Within ωB97M-V/C-PCM//B3LYP-D4, the aqueous cleavage of the Si-N bond of Si(CH3)(NH2)2-NHSiH3 (a cluster model of SiCN) by HF2⁻ with NH4⁺ (3 further explicit waters, etchant at 1 mol/L, its parts already together, associative path) (remark: this method missed its lab check; the change with temperature is unreliable; probably overstates the barrier, as another protonated group would leave first; another path, with a much lower barrier, may be taken instead; ωB97M-V's Si-N barriers are far below those from measured etch rates) is found to have a log10 k (Eyring, per bond, k in s⁻¹, 80 °C, 1 M preassociated etchant) of 5.4. Within r²SCAN with HSE06 band edges, a tantalum interstitial defect in InAl3As4 (P-43m) (ordered alloy, at the chemical-potential limit that minimizes the defect formation energy, μ_Ta = -0.49 eV referenced to the element) (remark: a lower state may be missing; an unsure finite-size correction; not checked against measurements) is found to have a defect formation energy at the valence band maximum (q = +5) of 2.66 eV, a defect formation energy at the valence band maximum (q = +4) of 2.55 eV and a defect formation energy at the valence band maximum (q = +3) of 2.23 eV. An O atom (bonded to 3 In and 1 Zn; 3.47 Å from the defect) at an O vacancy with one H 3.2 Å away (charge -1; as H on metal; the missing O was bonded to 1 In, 1 Ga and 2 Zn; the metals nearest to the vacant site are Ga at 1.5 Å, In at 1.9 Å, Zn at 2.2 Å, In at 3.0 Å and In at 3.6 Å) in amorphous indium gallium zinc oxide with an atomic ratio of In:Ga:Zn = 2:1:2 was studied in HSE06 on r²SCAN geometries (remark: such values missed their lab check; a learned potential made the glass; metals trap two of the electrons, and in HSE06 such forms are almost never as stable as charge +1), where its NQCC C_Q for ¹⁷O equals -2.19 MHz. A Si dangling bond (backed by three N) with B in place of the Si (charge -2; 6.6 Å into the amorphous Si3N4 from the interface; nearest its centre are B at 0.0 Å, N at 1.5 Å and N at 1.5 Å) in a stack of SiO2/Si3N4 was studied in PBEsol on HSE06 geometries (remark: atoms' shifts narrowly missed their lab check; one small model of the interface; its carriers may lie in a trap of the stack's own), where its defect-induced initial-state N 1s binding-energy shift for one atom 1.5 Å from the defect center (3rd highest value among 3 site types at that distance) equals -1.08 eV, its initial-state N 1s core-level shift (CLS) in binding energy due to the defect for a single atom at 1.5 Å from its centre (2nd highest in value of 3 inequivalent sites there) equals -0.81 eV, its defect-induced N 1s BE shift without final-state effects (one atom 1.5 Å from the defect center, maximum signed value of the 3 site types there) equals -0.66 eV, its change in initial-state N 1s binding energy caused by the defect at one atom 2.4 Å from its centre equals -0.89 eV, its change in initial-state Si 2p binding energy caused by the defect at one atom 2.6 Å from its centre equals -1.03 eV and its initial-state Si 2p binding-energy shift caused by the defect (one atom 2.8 Å from the defect's centre, the 4th highest in value of 4 sorts there) equals -1.54 eV. O_i near the SiO2/4H-SiC interface on the polar c-plane faces (SiO2/4H-SiC(000-1) C-face interface 2, 5.0 Å into the amorphous SiO2, neighbours 2 Si at q = 0 and 2 Si at q = -2) was studied in TASK (remark: one site in one model; includes a wider rearrangement of the stack; the defect moves or rebonds away from this site; not converged with the cell's size; its depth differs with its charge; the same calculation in HSE06 missed its lab check), where its defect level (-1/-2) above E_V of 4H-SiC equals 1.63 eV. Within DD-PBE0 on HSE06 geometries, a substitutional scandium impurity at the hafnium site adjacent to a substitutional zirconium impurity at the hafnium site in monoclinic hafnia (charge 0, spin 1/2, about C1 symmetry, nucleus: Hf with 7 O at 2.04 to 2.23 Å, 2.23 Å from the atom with the most spin) (remark: the isotropic part lacks core polarization) is found to have a ¹⁷⁷Hf Fermi contact hyperfine interaction of -13.9 MHz and a dipolar ¹⁷⁷Hf hyperfine coupling constant T (A∥ = a_iso + 2T) of -0.65 MHz. the reaction AlH3(N(CH3)3)* → AlH3* + N(CH3)3* on Al-terminated θ-CuAl2(001) precovered with 3.3 (Cp) per nm² (in-plane cell area 1.83 nm²) was studied in r²SCAN+rVV10//rev-vdW-DF2 (remark: the same calculation in rev-vdW-DF2 missed its lab check on clean surfaces' barriers; the barrier may be far too high, as the path may not begin at the reactant's lowest pose; the saddle has no imaginary mode on a rigid slab; the surface itself rearranges; the layer rearranges into a higher form than its reference, and a lower one may exist; the search may have missed a lower arrangement of the layer; any barrier to entering the layer is left out), where its transition-state energy relative to the gas-phase reactant equals -0.29 eV. polar orthorhombic (Pca21) HfO2 with Sn on 6.25% of the cation sites ((111) film at 0% biaxial strain, one quasi-random Hf30Sn2O64 cell, uniform polarization reversal with oxygen crossing the cation planes, through Pbcm) was studied in r²SCAN+rVV10, where its anion switching displacement relative to the cations (mean) equals 0.701 angstrom and its effective charge of an anion over its travel equals -2.05 e. Within BEEF-vdW on rev-vdW-DF2 geometries, an ordered monolayer of the amine C8H19N (R-NH2 → RNH2*, R = octyl) on clean wz-ZnO(10-10) surface (remark: not checked against measurements; a small difference, which magnifies errors) is found to have a reaction energy per additional molecule as coverage goes from 2.98 to 3.98 nm⁻² (negative if favourable) of -1.2 eV and a reaction energy per additional molecule as coverage goes from 3.98 to 4.47 nm⁻² (negative if favourable) of -0.5 eV. molybdenum (211) surface, bare before adsorption, with 2.1 × 10¹⁴ Br atoms/cm² adsorbed (surface area of 0.97 nm² per cell) was studied in r²SCAN+rVV10 (remark: its electronic state is in doubt; r2SCAN+rVV10's magnetism here may be an artefact), where its number of severed backbonds in the slab cell equals 0. Within PBEsol ΔSCF on r²SCAN+rVV10 geometries, a Cl atom (in Cl3Si; bonded to Si; one of 3 alike) of reacted SiCl4 (split into Cl3Si (on P) and Cl (on In)) on clean (110) surface of InP (adsorbed at a surface density of 0.68 × 10¹⁴ per cm²) (remark: its lab check passed, but had no case like this; other products may be lower) is found to have a Cl 2p3/2 core-level binding energy (CLBE, from the surface's pre-adsorption vacuum level, aligned to one measured peak) of 204.98 eV. oxygen at an interstitial site near the junction of orthorhombic-phase HfO2(100) and amorphous SiO2 (0.1 Å into the orthorhombic HfO2 from interface 1, bonded to 4 Hf at charge +1, bonded to 3 Hf at charge -2) was studied in TASK (remark: one site in one model; the defect moves or rebonds away from this site; its depth differs with its charge; the same calculation in HSE06 missed its lab check), where its disproportionation energy U_eff for 2 D^q → D^(q+1) + D^(q−1), q = 0 equals 1.91 eV and its disproportionation energy U_eff for 2 D^q → D^(q+1) + D^(q−1), q = -1 equals -1.43 eV. Within rev-vdW-DF2//r²SCAN+rVV10, the reaction O-H* + O-Zn(OH)* → (O)2Zn* + H2O (condensation; following O-H* + ZnMe2 → O-ZnMe* + CH4 and then O-ZnMe* + H2O → O-Zn(OH)* + CH4; the grafted Zn is bonded to one O and two OH of the surface) on hydroxylated α-Al2O3(0001) slab carrying 15.3 bridging OH groups per square nanometre (in-plane supercell area of 1.37 nm²) (remark: not checked against measurements; the path ends above the lowest product, and the step's own rise may be far lower) is found to have an overall E_a (max. rise from any state to a later state, incl. desorption) of 2.12 eV. Within LC-ωPBE-D3(BJ)/SMD//B3LYP-D4, the cleavage of the Si–H bond in SiH(SiH3)F-H (Si cluster model) by aqueous HF2⁻ (explicit solvation by 3 further H2O, 1 mol dm⁻³ etchant, by an associative mechanism) (remark: this method missed its lab check) is found to have a Gibbs energy change ΔG for forming the prereaction complex from the separated reactants at 25 °C of 24.2 kJ/mol, a free energy ΔG of the reaction intermediate referenced to infinitely separated reactants (adduct, 25 °C) of 11.3 kJ/mol, a Gibbs energy of the second transition state relative to the separated reactants (Si-O forms, Si-H breaks and H transfer, 25 °C) of 57.5 kJ/mol and a relative free energy of the product complex (PC) at 25 °C, with the sum of the isolated reactants set to zero of -82.2 kJ/mol. A substitutional zirconium impurity at the yttrium site in cubic yttria (Ia-3) (charge 0, spin 1/2, on the Y site with 6 O at a mean 2.28 Å, about C3 symmetry, nucleus: O with 1 Zr at 2.17 Å and 3 Y at 2.26 to 2.32 Å, 2.17 Å from the atom with the most spin, mean of 3 alike) was studied in PBEsol on HSE06 geometries, where its ¹⁷O isotropic hyperfine coupling constant equals -6.87 MHz, its axial component of the ¹⁷O hyperfine tensor, (A∥ − A_iso)/2 equals -2.99 MHz, its e²qQ/h for ¹⁷O equals -0.81 MHz and its spin-up minus spin-down electron count in the atom's Voronoi cell equals 0.052 electrons. Within r²SCAN+rVV10, the ligand transfer F* + SnCl4 → Cl* + SnFCl3, which hands Cl to the added Al atom (originally bonded to 5 F) on α-AlF3(01-12) plus one AlF3 unit (surface area of 1.92 nm² per cell) is found to have a transition-state Bader charge of the reacting Al atom of 2.62 e, a transition-state Bader charge of the reacting F atom of -0.76 e, a transition-state Bader charge of the reacting Sn atom of 2.22 e and a transition-state Bader charge of the reacting Cl atom of -0.77 e. Within r2SCAN meta-GGA, an O atom (bonded to 3 In and 1 Ga; 3.33 Å from the defect) at interstitial H (charge -1; as H on metal; nearest metals Ga at 1.7 Å, In at 1.9 Å, Ga at 3.0 Å, In at 3.2 Å and In at 3.4 Å) in In-Ga-O in the amorphous phase (In:Ga at. ratio 2:1) (remark: not checked against measurements; a learned potential made the glass; the structure isn't a minimum in HSE06; usually not the lowest form at this charge; without the cell's charged background, about 0.2 eV higher per unit of positive charge; with the core hole its sign may differ) is found to have an O 1s binding energy shift without final-state effects, relative to the O average in the defect-free film of 0.10 eV and an initial-state chemical shift of the O 1s XPS binding energy from the same atom's defect-free value of -0.22 eV. Within r²SCAN on r²SCAN+rVV10 geometries, a Si atom (in CH3Cl2Si; bonded to C and 2 Cl, and to O of the surface) of reacted SiMeCl3 (split into CH3Cl2Si (on O and Zr) and Cl (on Zr)) on bare monoclinic ZrO2(-111) (coverage 0.75 per nm²) (remark: other products may be lower) is found to have a net Bader charge of the silicon atom in the ground state of 2.92 e, a QTAIM charge of Si in the presence of the core hole, including the hole's charge of 2.39 e and an extra electrons in the adsorbate's Bader volumes with the core hole relative to the ground state (overestimate of charge transfer) of 0.31. A substitutional titanium impurity at the lanthanum site in A-type lanthana (charge +2, spin 1/2, about Cs symmetry, nucleus: O with 1 Ti at 1.83 Å and 3 La at 2.57 to 2.79 Å, 2.97 Å from the atom with the most spin, mean of 2 alike) was studied in r²SCAN on HSE06 geometries, where its e²qQ/h for ¹⁷O equals -1.11 MHz and its spin-up minus spin-down electron count in the atom's Voronoi cell equals 0.039 electrons. substitutional tin (Sn_Ga) near the interface in an amorphous HfO2-on-InGaZnO4 stack, both layers amorphous (6.2 Å from interface 1 in a-InGaZnO4, coordinated by 4 O) was studied in HSE06 hybrid DFT (remark: one site in one model; shallow levels aren't counted), where its stable charge q between the valence and conduction band edges of a-InGaZnO4 equals 1 e. Within r2SCAN meta-GGA, a fluorine interstitial defect in Ti2AlN (P63/mmc) (at 1 bar F2, assuming no compound formation) (remark: not checked against measurements; beyond the dilute limit, so only a formal value) is found to have a log10 of the fluorine solubility (atoms per host atom) at 100 °C of 31.3, a log10 of the fluorine solubility (atoms per host atom) at 400 °C of 15.3 and a log10 of the fluorine solubility (atoms per host atom) at 800 °C of 8.0. A platinum interstitial defect in wurtzite beryllia (P63mc) (Δμ_i = 0 for all elements, relative to the elemental phases) was studied in rev-vdW-DF2 with HSE06 band edges (remark: a lower state may be missing; not checked against measurements), where its formation energy for E_F in the middle of the band gap equals 11.90 eV and its stable charge state q at midgap E_F equals 0.00 e. Within ωB97M-V//ωB97X-D3(BJ), the gas-phase oxidative addition Rh(C2H4)2(acac) + HI ⟶ RhH(C2H4)2I(acac) (acac: acetylacetonate) is found to have a κ_Eckart (highest TS, 100 °C) of 1, a κ_Eckart (highest TS, 200 °C) of 1, a κ_Eckart (highest TS, 300 °C) of 1 and a κ_Eckart (highest TS, 400 °C) of 1. Within LC-ωPBE-D3(BJ)/SMD//B3LYP-D4, Si–H bond cleavage by water, assisted by aqueous H3PO4, in SiH2(SiH3)-H (a cluster model of Si) (explicit solvation by 3 extra waters, 1 molar etchant, direct channel, not via an adduct) (remark: this method missed its lab check) is found to have a Gibbs energy of activation at 25 °C taken as the largest increase from the reactants or any preceding minimum of 132.2 kJ/mol and a log10 of the Eyring rate constant per bond (s⁻¹) at 25 °C and 1 M etchant of -10.4. substitutional copper (Cu_Ga) near the interface in an amorphous Al2O3-on-InGaZnO4 stack, both layers amorphous (0.5 Å from interface 2 in a-InGaZnO4, coordinated by 5 O) was studied in HSE06 hybrid DFT (remark: one site in one model), where its (0/-1) charge transition level above the a-InGaZnO4 VBM equals 1.31 eV, its energy from the 0/-1 transition level up to the amorphous InGaZnO4 CBM equals 1.32 eV, its (0/-1) charge transition level above the a-Al2O3 VBM equals 1.18 eV and its energy from the 0/-1 transition level up to the amorphous Al2O3 CBM equals 4.26 eV. Within transition-state theory on r²SCAN+rVV10, the etch step (*N)2(*NH)SiF + HF(g) → (*N)2SiF2···*NH2 (HF adding across the Si-N back bond (to *NH); biaxially strained by +2%) on β-Si3N4(0001) with surface group densities of 6.0 nm⁻² for NH2 and 6.0 nm⁻² for NH (simulation cell of 1.56 nm²) (remark: this method missed its lab check on barriers; a higher saddle may lie on the way) is found to have a log₁₀[k(25 °C)/s⁻¹] for reaction from the adsorbed complex of -10.3, a log₁₀[k(250 °C)/s⁻¹] for reaction from the adsorbed complex of -0.6 and a log₁₀[k(600 °C)/s⁻¹] for reaction from the adsorbed complex of 4.6. An In atom (bonded to 6 O; 3.95 Å from the defect) at an O vacancy with one H 2.5 Å away (charge -1; as H on metal; the missing O was bonded to 2 In, 1 Ga and 1 Zn; the metals nearest to the vacant site are In at 1.8 Å, In at 1.9 Å, In at 2.7 Å, In at 3.3 Å and Ga at 3.6 Å) in amorphous In-Ga-Zn oxide (In:Ga:Zn = 5:1:3) was studied in r2SCAN meta-GGA (remark: such values missed their lab check, which had only other elements; a learned potential made the glass; it may ionize in a larger cell; metals trap two of the electrons, and in HSE06 such forms are almost never as stable as charge +1), where its ¹¹⁵In NMR quadrupolar coupling parameter C_Q equals -232 MHz and its quadrupolar asymmetry parameter η_Q equals 0.38. Be on Nb's site in amorphous Ni60Nb40 (mean over sites) was studied in PBEsol on r²SCAN geometries (remark: not checked against measurements; a learned potential made the glass; only 2 sites gave a value), where its substitution energy relative to bulk Be and bulk Nb equals 0.73 eV. Within r²SCAN with HSE06 band edges, a substitutional iridium impurity at the carbon site in Si2CN4 (silicon carbodiimide nitride) (Aea2) (remark: spin-orbit coupling matters here, and is left out; less sure for a partly filled d or f shell; a charge may not be stable; the carriers may be the host's own; the host's gap may be too narrow) is found to have a transition level ε(2+/+) measured from the VBM of 0.10 eV and a transition level ε(2+/+) measured down from the CBM of 5.67 eV. the AlH(CH3)2 adsorbate on the CoAl(110) slab with mixed Al–Co termination and a pre-existing adlayer of 6.6 CO units per nm² (in-plane cell area 0.91 nm²) was studied in optB88-vdW//rev-vdW-DF2 (remark: the same calculation in rev-vdW-DF2 missed its lab check on clean surfaces; an adsorbed state may be short-lived; it may split as it lands), where its change in adsorption energy relative to the clean surface (positive = weaker binding) equals 0.53 eV. an extra Co atom in amorphous La2Hf2O7 (charge +2, mean over cells) was studied in r2SCAN meta-GGA (remark: a learned potential made the glass), where its Co Bader charge, initial configuration of migration equals 1.24 e, its net spin moment at the start of migration equals 3 μ_B, its d_NN(Co) in the initial state of migration equals 1.92 angstrom and its E_strain(IS) of the amorphous host, migration equals 3.12 eV. Within rev-vdW-DF2, solid Au3(C5HF6N2)3 (C5HF6N2 has SMILES FC(F)(F)c1cc(C(F)(F)F)[n-]n1) (molecular crystal in the P-1 structure, primitive cell of 2 formula units) is found to have a ρ_calc of 3.442 g/cm³.